First-principles data

Crystal  Space group  Theory  States at the Fermi level [per eV per atom]
Ca4Mg3Al  P4/mmm  r2SCAN  0.65